Computed values

| formula | symmetry | case | method | remark | result |
|---|---|---|---|---|---|
| C$_5$H$_5$FIN | P2$_1$/m | - | r2SCAN+D3(BJ) | doubtful | directionally averaged hole effective mass (harmonic mean) 2.324 m0 |
| Al$_7$PAs$_2$Sb$_4$ | R3m | - | mTASK | - | directionally averaged hole effective mass (harmonic mean) 0.326 m0 |
| InGa$_2$Al$_3$As$_6$ | P3m1 | [11-20] axis strained by +1.6%, remaining dimensions unchanged | r²SCAN | - | directionally averaged hole effective mass (harmonic mean) 0.254 m0; strain energy 2.329 meV per atom; σ$_{uniaxial}$ (tensile > 0) 2.009 GPa |
| C$_{12}$H$_{14}$Cl$_4$N$_4$O$_2$Pt | P-1 | P = 6 GPa | GLLB-SC | doubtful | directionally averaged hole effective mass (harmonic mean) 4.602 m0 |
| Al$_4$NP$_2$As | Pm | - | r²SCAN | doubtful: the gap is so narrow that the bands may be inverted | directionally averaged hole effective mass (harmonic mean) 0.361 m0 |
| ordered BaI$_{1.5}$Br$_{0.5}$ | P-3m1 | - | r2SCAN-L | - | directionally averaged hole effective mass (harmonic mean) 0.838 m0 |
| ordered PbCd$_3$Se$_{3.5}$S$_{0.5}$ | Cm | lattice fixed to that of Pb$_2$Sn$_6$Se$_7$S | GGA-PBEsol | doubtful | directionally averaged hole effective mass (harmonic mean) 0.353 m0 |
| RbHg$_2$ScTe$_4$ | I222 | - | MGGAC | - | directionally averaged hole effective mass (harmonic mean) 1.319 m0 |
| CaAgTeI | R-3m | - | LDA | - | directionally averaged hole effective mass (harmonic mean) 0.487 m0 |
| SiO2 | P1 | +2% uniaxial strain along [100] | GLLB-SC | doubtful | directionally averaged hole effective mass (harmonic mean) 5.212 m0 |
| lithium thiogallate (LiGaS$_2$) | Amm2 | - | SOGGA | doubtful | directionally averaged hole effective mass (harmonic mean) 1.424 m0 |
| PbZn$_5$S$_4$Te$_2$ | R3 | - | PBEsol+D3(BJ) | - | directionally averaged hole effective mass (harmonic mean) 0.494 m0 |
| SiH$_8$ | I-4m2 | - | HSE06+D3 | doubtful | directionally averaged hole effective mass (harmonic mean) 3.795 m0 |
| Sn$_3$S$_5$Te | P31m | - | vdW-DF-cx | - | directionally averaged hole effective mass (harmonic mean) 0.733 m0 |
| CsCl-type barium sulfide | - | P = 3 GPa | HSE06 | doubtful | directionally averaged hole effective mass (harmonic mean) 0.435 m0 |
| monoclinic zirconia | - | shear strain of +1.5% between the [010] and [100] directions | LAK | doubtful | directionally averaged hole effective mass (harmonic mean) 2.575 m0 |